First-principles data

[GGA-PBEsol] Rb2Pb2AsBi (P3m1, No. 156): bulk modulus B = 20 GPa
[optB88-vdW] ordered V2CSn0.5Ge0.5 (P-6m2, No. 187), 1 + 1 superlattice (remark: doubtful: it includes the strain energy of another functional's geometry): formation enthalpy = -0.44 eV/atom
[PET-OMat-S (machine-learned potential)] CaNiSnGe2 (I4mm, No. 107): C44 = 19.12 GPa, ω_max(Γ) of the simulation cell = 238.0 cm-1, νH = 0.358, longitudinal acoustic velocity (polycrystalline average) = 4.134 km/s, polycrystalline transverse sound velocity = 1.944 km/s, θD from elastic constants = 238.0 K
[MS-B86bl] CaMgTaN3 (C2, No. 5): calculated Eg = 1.66 eV